First-principles data

[HSE06 + spin-orbit coupling] CsAs3O8 (space group C2/c), positive charge carriers (holes): maximum power factor divided by relaxation time at room temperature = 6.4 ×10¹⁰ W/(m K² s), maximum power factor divided by relaxation time at 600 K = 8.9 ×10¹⁰ W/(m K² s), maximum power factor divided by relaxation time at 900 K = 8.8 ×10¹⁰ W/(m K² s)
[r2SCAN + spin-orbit coupling] RbGeCl3 (space group P21/m), conduction-band electrons: maximum power factor divided by relaxation time at room temperature = 12 ×10¹⁰ W/(m K² s), maximum power factor divided by relaxation time at 600 K = 40 ×10¹⁰ W/(m K² s), maximum power factor divided by relaxation time at 900 K = 60 ×10¹⁰ W/(m K² s)
[r2SCAN + spin-orbit coupling] ScO2 (space group C2/m), positive charge carriers (holes): maximum power factor divided by relaxation time at room temperature = 20 ×10¹⁰ W/(m K² s), maximum power factor divided by relaxation time at 600 K = 44 ×10¹⁰ W/(m K² s), maximum power factor divided by relaxation time at 900 K = 61 ×10¹⁰ W/(m K² s)
[r2SCAN + spin-orbit coupling] NH4GaF4 (space group I4/mcm), positive charge carriers (holes) (remark: The holes are so heavy that they may hop rather than move in bands, which the calculation assumes): maximum power factor divided by relaxation time at room temperature = 18 ×10¹⁰ W/(m K² s), maximum power factor divided by relaxation time at 600 K = 21 ×10¹⁰ W/(m K² s), maximum power factor divided by relaxation time at 900 K = 20 ×10¹⁰ W/(m K² s)
[r2SCAN + spin-orbit coupling] Ca2ZrTiGe2O10 (space group P-1), conduction-band electrons: maximum power factor divided by relaxation time at room temperature = 8.9 ×10¹⁰ W/(m K² s), maximum power factor divided by relaxation time at 600 K = 8.7 ×10¹⁰ W/(m K² s), maximum power factor divided by relaxation time at 900 K = 8.2 ×10¹⁰ W/(m K² s)
[r2SCAN + spin-orbit coupling] skippenite (Bi2TeSe2), conduction-band electrons (remark: The undoped crystal's own electrons and holes change the coefficient by 10 μV/K or more up to 10¹⁸ per cm³ at 300 K, up to 10¹⁹ at 600 K and up to 10²⁰ at 900 K, and the second set's often at heavier doping and lower temperature too. Those values hang on the gap, and on giving electrons and holes the same relaxation time. r2SCAN usually makes a gap too narrow. HSE06 gives these bands a gap of 0.19 eV): (S²σ/τ)_max at room temperature subject to abs(S) ≥ 100 μV/K = 1.7 ×10¹⁰ W/(m K² s), (S²σ/τ)_max at T = 600 K subject to abs(S) ≥ 100 μV/K = 6.3 ×10¹⁰ W/(m K² s), (S²σ/τ)_max at T = 900 K subject to abs(S) ≥ 100 μV/K = 14 ×10¹⁰ W/(m K² s)
[r2SCAN + spin-orbit coupling] CaLaNS (space group R3m), conduction-band electrons: maximum power factor divided by relaxation time at room temperature = 15 ×10¹⁰ W/(m K² s), maximum power factor divided by relaxation time at 600 K = 40 ×10¹⁰ W/(m K² s), maximum power factor divided by relaxation time at 900 K = 69 ×10¹⁰ W/(m K² s)
[r2SCAN + spin-orbit coupling] Li4Sr3Ge2N6 (space group C2/m), electrons: (S²σ/τ)_max at room temperature subject to abs(S) ≥ 100 μV/K = 9.1 ×10¹⁰ W/(m K² s)
[r2SCAN + spin-orbit coupling] Li2CaSiO4 (space group I-42m), holes: maximum power factor divided by relaxation time at room temperature = 12 ×10¹⁰ W/(m K² s), maximum power factor divided by relaxation time at 600 K = 32 ×10¹⁰ W/(m K² s), maximum power factor divided by relaxation time at 900 K = 43 ×10¹⁰ W/(m K² s)
[HSE06 + spin-orbit coupling] RuSbP (space group Pmn21), conduction-band electrons: maximum power factor divided by relaxation time at room temperature = 7.6 ×10¹⁰ W/(m K² s), maximum power factor divided by relaxation time at 600 K = 23 ×10¹⁰ W/(m K² s), maximum power factor divided by relaxation time at 900 K = 45 ×10¹⁰ W/(m K² s)
[r2SCAN + spin-orbit coupling] 2H-WS2 (space group P63/mmc), holes (remark: The undoped crystal's own electrons and holes change the coefficient by 10 μV/K or more up to 10¹⁸ per cm³ at 900 K, and the second set's often at heavier doping and lower temperature too. Those values hang on the gap, and on giving electrons and holes the same relaxation time. r2SCAN usually makes a gap too narrow. HSE06 gives these bands a gap of 1.60 eV): maximum power factor divided by relaxation time at room temperature = 3.8 ×10¹⁰ W/(m K² s), maximum power factor divided by relaxation time at 600 K = 12 ×10¹⁰ W/(m K² s), maximum power factor divided by relaxation time at 900 K = 24 ×10¹⁰ W/(m K² s)
[r2SCAN + spin-orbit coupling] AgBi2Se3Cl (space group P21/m), electrons (remark: The undoped crystal's own electrons and holes change the coefficient by 10 μV/K or more up to 10¹⁸ per cm³ at 600 K and up to 10¹⁹ at 900 K, and the second set's often at heavier doping and lower temperature too. Those values, of which some even have their sign reversed, hang on the gap, and on giving electrons and holes the same relaxation time. r2SCAN usually makes a gap too narrow. HSE06 gives these bands a gap of 0.81 eV): (S²σ/τ)_max at room temperature subject to abs(S) ≥ 100 μV/K = 7.2 ×10¹⁰ W/(m K² s)
[HSE06 + spin-orbit coupling] KBe2(BO3)F2 (space group R32), electrons: maximum power factor divided by relaxation time at room temperature = 3.2 ×10¹⁰ W/(m K² s), maximum power factor divided by relaxation time at 600 K = 9.0 ×10¹⁰ W/(m K² s), maximum power factor divided by relaxation time at 900 K = 16 ×10¹⁰ W/(m K² s)
[HSE06 + spin-orbit coupling] BiTeI (space group P3m1), conduction-band electrons: (S²σ/τ)_max at T = 600 K subject to abs(S) ≥ 100 μV/K = 7.9 ×10¹⁰ W/(m K² s)
[r2SCAN + spin-orbit coupling] BaMgSi (space group P4/nmm), positive charge carriers (holes) (remark: The undoped crystal's own electrons and holes change the coefficient by 10 μV/K or more up to 10²⁰ per cm³ at 300 K, up to 10²⁰ at 600 K and up to 10²¹ at 900 K, and the second set's often at heavier doping and lower temperature too. Those values hang on the overlap, and on giving electrons and holes the same relaxation time. r2SCAN can close a real gap. HSE06 gives these bands no gap): maximum power factor divided by relaxation time at room temperature = 2.2 ×10¹⁰ W/(m K² s), maximum power factor divided by relaxation time at 600 K = 6.1 ×10¹⁰ W/(m K² s), maximum power factor divided by relaxation time at 900 K = 11 ×10¹⁰ W/(m K² s)
[HSE06] RbNdTe2 (space group R-3m), holes: maximum power factor divided by relaxation time at room temperature = 9.0 ×10¹⁰ W/(m K² s), maximum power factor divided by relaxation time at 600 K = 21 ×10¹⁰ W/(m K² s), maximum power factor divided by relaxation time at 900 K = 33 ×10¹⁰ W/(m K² s)
[r2SCAN + spin-orbit coupling] CuScAs2O7 (space group C2), electrons (remark: The undoped crystal's own electrons and holes change the coefficient by 10 μV/K or more up to 10¹⁸ per cm³ at 600 K and up to 10¹⁹ at 900 K, and the second set's often at heavier doping and lower temperature too. Those values hang on the gap, and on giving electrons and holes the same relaxation time. r2SCAN usually makes a gap too narrow. HSE06 gives these bands a gap of 2.11 eV): maximum power factor divided by relaxation time at room temperature = 2.8 ×10¹⁰ W/(m K² s), maximum power factor divided by relaxation time at 600 K = 7.8 ×10¹⁰ W/(m K² s), maximum power factor divided by relaxation time at 900 K = 14 ×10¹⁰ W/(m K² s)
[HSE06 + spin-orbit coupling] GeS (space group P21/m), holes: (S²σ/τ)_max at room temperature subject to abs(S) ≥ 100 μV/K = 4.5 ×10¹⁰ W/(m K² s), (S²σ/τ)_max at T = 600 K subject to abs(S) ≥ 100 μV/K = 15 ×10¹⁰ W/(m K² s)
[r2SCAN + spin-orbit coupling] hexagonal antiperovskite Ba3SbN, positive charge carriers (holes) (remark: The undoped crystal's own electrons and holes change the coefficient by 10 μV/K or more up to 10¹⁸ per cm³ at 900 K, and the second set's often at heavier doping and lower temperature too. Those values hang on the gap, and on giving electrons and holes the same relaxation time. r2SCAN usually makes a gap too narrow. HSE06 gives these bands a gap of 1.30 eV): (S²σ/τ)_max at room temperature subject to abs(S) ≥ 100 μV/K = 2.3 ×10¹⁰ W/(m K² s), (S²σ/τ)_max at T = 600 K subject to abs(S) ≥ 100 μV/K = 9.4 ×10¹⁰ W/(m K² s)
[r2SCAN + spin-orbit coupling] β-PtO2 (space group Pnnm), conduction-band electrons (remark: The undoped crystal's own electrons and holes change the coefficient by 10 μV/K or more up to 10¹⁸ per cm³ at 600 K and up to 10²⁰ at 900 K, and the second set's often at heavier doping and lower temperature too. Those values hang on the gap, and on giving electrons and holes the same relaxation time. r2SCAN usually makes a gap too narrow. HSE06 gives these bands a gap of 2.04 eV): maximum power factor divided by relaxation time at room temperature = 35 ×10¹⁰ W/(m K² s), maximum power factor divided by relaxation time at 600 K = 78 ×10¹⁰ W/(m K² s), maximum power factor divided by relaxation time at 900 K = 110 ×10¹⁰ W/(m K² s)
[HSE06 + spin-orbit coupling] BiMgO2F (space group P4mm), positive charge carriers (holes): maximum power factor divided by relaxation time at room temperature = 27 ×10¹⁰ W/(m K² s), maximum power factor divided by relaxation time at 600 K = 64 ×10¹⁰ W/(m K² s), maximum power factor divided by relaxation time at 900 K = 92 ×10¹⁰ W/(m K² s)
[r2SCAN + spin-orbit coupling] hexagonal La2O3 (space group P-3m1), holes: maximum power factor divided by relaxation time at room temperature = 33 ×10¹⁰ W/(m K² s), maximum power factor divided by relaxation time at 600 K = 49 ×10¹⁰ W/(m K² s), maximum power factor divided by relaxation time at 900 K = 53 ×10¹⁰ W/(m K² s)
[r2SCAN + spin-orbit coupling] NaSCN·2H2O (space group C2/c), conduction-band electrons: (S²σ/τ)_max at room temperature subject to abs(S) ≥ 100 μV/K = 5.0 ×10¹⁰ W/(m K² s)
[HSE06 + spin-orbit coupling] Ba6OSe3S2 (space group C2/m), positive charge carriers (holes): (S²σ/τ)_max at room temperature subject to abs(S) ≥ 100 μV/K = 7.8 ×10¹⁰ W/(m K² s)
[HSE06 + spin-orbit coupling] Ba(OH)2·3H2O (space group Pnma), positive charge carriers (holes) (remark: The holes are so heavy that they may hop rather than move in bands, which the calculation assumes): maximum power factor divided by relaxation time at room temperature = 7.6 ×10¹⁰ W/(m K² s), maximum power factor divided by relaxation time at 600 K = 8.8 ×10¹⁰ W/(m K² s), maximum power factor divided by relaxation time at 900 K = 8.2 ×10¹⁰ W/(m K² s)
[HSE06 + spin-orbit coupling] Ba2LaSbO6 (space group R-3), holes: maximum power factor divided by relaxation time at room temperature = 24 ×10¹⁰ W/(m K² s), maximum power factor divided by relaxation time at 600 K = 27 ×10¹⁰ W/(m K² s), maximum power factor divided by relaxation time at 900 K = 32 ×10¹⁰ W/(m K² s)
[r2SCAN + spin-orbit coupling] Pr2O2Se (space group P-3m1), positive charge carriers (holes): maximum power factor divided by relaxation time at room temperature = 5.1 ×10¹⁰ W/(m K² s), maximum power factor divided by relaxation time at 600 K = 14 ×10¹⁰ W/(m K² s), maximum power factor divided by relaxation time at 900 K = 26 ×10¹⁰ W/(m K² s)
[HSE06 + spin-orbit coupling] GaTaO4 (space group Cmmm), conduction-band electrons: maximum power factor divided by relaxation time at room temperature = 3.9 ×10¹⁰ W/(m K² s), maximum power factor divided by relaxation time at 600 K = 13 ×10¹⁰ W/(m K² s), maximum power factor divided by relaxation time at 900 K = 27 ×10¹⁰ W/(m K² s)
[r2SCAN + spin-orbit coupling] MgCd4Te5 (space group I-4m2), positive charge carriers (holes): maximum power factor divided by relaxation time at room temperature = 5.4 ×10¹⁰ W/(m K² s), maximum power factor divided by relaxation time at 600 K = 13 ×10¹⁰ W/(m K² s), maximum power factor divided by relaxation time at 900 K = 23 ×10¹⁰ W/(m K² s)
[HSE06 + spin-orbit coupling] Cd2OTe (space group I-42d), positive charge carriers (holes): maximum power factor divided by relaxation time at room temperature = 19 ×10¹⁰ W/(m K² s), maximum power factor divided by relaxation time at 600 K = 35 ×10¹⁰ W/(m K² s), maximum power factor divided by relaxation time at 900 K = 42 ×10¹⁰ W/(m K² s)
[r2SCAN + spin-orbit coupling] BaSrAg2As2 (space group P-3m1), positive charge carriers (holes) (remark: The undoped crystal's own electrons and holes change the coefficient by 10 μV/K or more up to 10¹⁸ per cm³ at 600 K and up to 10¹⁹ at 900 K, and the second set's often at heavier doping and lower temperature too. Those values hang on the gap, and on giving electrons and holes the same relaxation time. r2SCAN usually makes a gap too narrow. HSE06 gives these bands a gap of 0.52 eV): (S²σ/τ)_max at room temperature subject to abs(S) ≥ 100 μV/K = 4.2 ×10¹⁰ W/(m K² s)
[r2SCAN + spin-orbit coupling] In2AlP3 (space group I-4m2), conduction-band electrons: (S²σ/τ)_max at room temperature subject to abs(S) ≥ 100 μV/K = 8.8 ×10¹⁰ W/(m K² s), (S²σ/τ)_max at T = 600 K subject to abs(S) ≥ 100 μV/K = 39 ×10¹⁰ W/(m K² s)